First-principles data

r2SCAN gives substitutional C on the F site (C(F)) in rutile magnesium fluoride (remark: this charge state isn't settled) a net atomic charge of C from Bader analysis, defect charge state +5 of 2.64 e, a net atomic charge of C from Bader analysis, defect charge state +3 of 1.33 e, a net atomic charge of C from Bader analysis, defect charge state +2 of 0.54 e, a net atomic charge of C from Bader analysis, defect charge state +1 of -0.16 e, a net atomic charge of C from Bader analysis, defect charge state 0 of -0.83 e and a net atomic charge of C from Bader analysis, defect charge state -1 of -1.53 e.
r2SCAN gives C on Al's site in YAG (Y3Al5O12) (Ia-3d) (on the 24d site with 4 O neighbours at a mean 1.77 Å) a net atomic charge of C from Bader analysis, defect charge state +1 of 2.34 e and a net atomic charge of C from Bader analysis, defect charge state -1 of 1.05 e.
HSE06 gives substitutional C at the B site with an adjacent H adatom in a freestanding h-BN monolayer (remark: such sites, shapes and spins missed their lab check) a Bader charge on C (q = 0) of 1.05 e, a nearest-neighbour H–C distance in charge state 0 of 1.10 Å, a Bader charge on H (q = 0) of 0.00 e, a spin magnetic moment per supercell, charge state -1 of 1 Bohr magnetons, a nearest-neighbour C–N distance in charge state -1 of 1.38 Å and a Bader charge on C (q = -1) of 1.19 e.
r2SCAN gives C at an interstitial site (C(i)) in alpha-quartz germanium dioxide a net atomic charge of C from Bader analysis, defect charge state +4 of 2.35 e, a net atomic charge of C from Bader analysis, defect charge state +2 of 1.22 e and a net atomic charge of C from Bader analysis, defect charge state 0 of 0.46 e.
r2SCAN predicts that substitutional C on the Ti site (C(Ti)) in tetragonal lead titanate (#99) has a net atomic charge of C from Bader analysis, defect charge state +2 of 2.30 e and a net atomic charge of C from Bader analysis, defect charge state 0 of 2.31 e.
r2SCAN gives substitutional C on the Zr site (C(Zr)) in ordered Hf0.5Zr0.5O2 (#4) (ordered alloy) a net atomic charge of C from Bader analysis, defect charge state +4 of 2.34 e, a net atomic charge of C from Bader analysis, defect charge state +3 of 2.31 e, a net atomic charge of C from Bader analysis, defect charge state 0 of 2.32 e, a net atomic charge of C from Bader analysis, defect charge state -2 of 1.21 e, a net atomic charge of C from Bader analysis, defect charge state -3 of 0.62 e and a net atomic charge of C from Bader analysis, defect charge state -4 of 0.24 e.
r2SCAN predicts that C at an interstitial site (C(i)) in rhombohedral barium titanate has a net atomic charge of C from Bader analysis, defect charge state +4 of 2.27 e, a net atomic charge of C from Bader analysis, defect charge state +2 of 1.33 e, a net atomic charge of C from Bader analysis, defect charge state -1 of -0.13 e and a net atomic charge of C from Bader analysis, defect charge state -2 of -0.34 e.
r2SCAN+rVV10 gives a neutral C atom on P's site in mixed-dimer (2×4) reconstruction of clean GaP(001) (cell cross-section 2.36 nm² parallel to the surface) a Bader charge of the C atom (in the third atomic layer) of -1.44 e, a Bader charge of the C atom (in the fifth atomic layer) of -1.45 e and a Bader charge of the C atom (in the seventh atomic layer) of -1.46 e.
r2SCAN+rVV10 gives substitutional C on the P site (C(P)) in zinc-blende indium phosphide (#216) a net atomic charge of C from Bader analysis, defect charge state -1 of -1.37 e.
HSE06 gives substitutional C on the N site in the TiN(111)/orthorhombic Hf0.5Zr0.5O2/TiN(111) stack with 5.6 extra O atoms per nm² (6-fold Ti-coordinated site in the electrode, 1.1 Å from interface 1, 6.3×10¹³ cm⁻²) (remark: one site in one model; run without spin) a carbon Bader charge of -2.10 e.
HSE06 predicts that the C_N substitutional defect in the TiN(001)/m-HfO2(010)/TiN(001) heterostructure with 3.7 O/nm² in excess (outermost electrode layer at interface 1, site coordinated by 5 Ti, 9.4×10¹³ cm⁻²) (remark: one site in one model) has a carbon Bader charge of -1.79 e.
r2SCAN gives C on B's site in cubic BAs (F-43m) a net atomic charge of C from Bader analysis, defect charge state +1 of -0.99 e and a net atomic charge of C from Bader analysis, defect charge state 0 of -0.95 e.
r2SCAN gives interstitial C in zinc-blende ZnSe (F-43m) (remark: this charge state isn't settled) a net atomic charge of C from Bader analysis, defect charge state 0 of -0.84 e.